First-principles data

[HSE06 (relaxed in HSE06)] O interstitial in amorphous Ga-Zn-O (Ga:Zn = 2:1), at a site where it rests at charge 0 as a peroxide ion, with O bonded to Ga at 1.92 Å, Zn at 1.96 Å, and O bonded to Ga at 1.87 Å (remark: a learned potential made the glass; not checked against measurements, and a related check on crystals missed; one site in one model; a lower form of another sort isn't counted): effective U of the defect = -0.50 eV
[hybrid DFT (HSE06)] molecular O₂ trapped interstitially in an amorphous In/Ga/Zn oxide, In:Ga:Zn = 1:3:6, site next to a void, relaxing at q = 0 to triplet O₂ with no O–metal bonds (remark: a learned potential made the glass; not checked against measurements, and a related check on crystals missed; one site in one model): effective U of the defect = -0.15 eV